Computed values

SrLaCuSe3 (Cmcm) by r²SCAN and r²SCAN+rVV10 → static dielectric constant 14.1
monoclinic Hf₂O(AsO₄)₂ (C2/m) by r2SCAN → static dielectric constant 9.9
PdGeF6 (R-3) by r²SCAN and HSE06 → static dielectric constant 5.3
cubic Lu₂O₃ (Ia3̄) by r2SCAN → static dielectric constant 12.6 [measured: static permittivity = 12.5 (polycrystal, 298 K)]
orthorhombic MnVO₄ (Imma) by r²SCAN+U and HSE06 → static dielectric constant 36.6
orthorhombic CuInZrSe₃ (Cmcm) by r2SCAN → static dielectric constant 62.4
C6H15NO8 (P21) by r²SCAN and r²SCAN+rVV10 → static dielectric constant 4.4
V4O5(AsO4)2 (P1) by r²SCAN and HSE06 → static dielectric constant 12.1
orthorhombic BaAg₂SnSe₄ (I222) by r²SCAN and r²SCAN+rVV10 → static dielectric constant 12.5
orthorhombic perovskite KCdF₃ by r2SCAN → static dielectric constant 8.2
FeAl2 (Fddd) by r²SCAN and HSE06 → static dielectric constant 59.5
CuAlF6 (R-3) by r²SCAN and HSE06 → static dielectric constant 6.1
orthorhombic GeSb₂Te₄ (Pbam) by r²SCAN and r²SCAN+rVV10 → static dielectric constant 25.8
monoclinic Fe₃B₇O₁₄ (Cc) by r²SCAN+U and HSE06 → static dielectric constant 7.2
Li2ZrF6 (C2/c) by r2SCAN → static dielectric constant 10.7
monoclinic SrZnTeO₅ (C2/c) by r2SCAN → static dielectric constant 11.6
MgCd2S3 (Cmc21) by r2SCAN → static dielectric constant 7.9
orthorhombic ordered In₀.₅Al₀.₅N (Pmc2₁) by r2SCAN → static dielectric constant 10.1
beta-MgCl₂ by r²SCAN and r²SCAN+rVV10 → static dielectric constant 5.2
orthorhombic LiGe₂N₃ (Cmc2₁) by r2SCAN → static dielectric constant 9.1
monoclinic RbGdW₂O₈ (C2/c) by r²SCAN and HSE06 → static dielectric constant 12.5
Al9Si2O16(BO3) (Cm) by r2SCAN → static dielectric constant 6.7
rhombohedral Zn₂P₂S₆ (R3̄) by r²SCAN and r²SCAN+rVV10 → static dielectric constant 13.6
blödite-type Na₂Zn(SO₄)₂·4H₂O by r2SCAN → static dielectric constant 6.1
tetragonal SrGaAlSe₄ (P4/nbm) by r²SCAN and r²SCAN+rVV10 → static dielectric constant 9.3
rhombohedral Ba₃LaInS₆ (R3̄c) by r²SCAN and r²SCAN+rVV10 → static dielectric constant 14.9
tetragonal Zr₃Pd₄Bi₄ (I4̄2m) by r2SCAN → static dielectric constant 23.8
monoclinic Sm₂(CN₂)₃ (C2/m) by r2SCAN → static dielectric constant 10.7
rhombohedral RhTe₆Br₃ (R3̄c) by r²SCAN and r²SCAN+rVV10 → static dielectric constant 22.1
orthorhombic CaSn₂S₅ (Pmmn) by r²SCAN and r²SCAN+rVV10 → static dielectric constant 10.7
LiCeO2 (P21/c) by r²SCAN+U and HSE06 → static dielectric constant 21.3
chalcopyrite CuGaS2 (I-42d) by r2SCAN → static dielectric constant 9.8 [measured: static permittivity = 7.6]